First-principles data

compound	system	theory	lowest Wiberg bond index (WBI) among the Hf–carboxyl O bonds	Hf–O(ligand carboxyl) Wiberg bond order (max.)	lowest Hf–OH Wiberg bond index	highest WBI among the Hf–OH bonds	minimum hafnium–water Wiberg bond index	max Wiberg BO for Hf–aqua bonds
[Hf(C₂H₃O₂)(OH)₂(H₂O)₄]⁺ dissolved in water	distorted dodecahedral, singlet, ligand bound by 2 carboxyl O; ligand, in any protonation state: acetate	ωB97M-V/SMD//B3LYP-D4 with no outer waters	0.31	0.36	0.81	0.83	0.29	0.34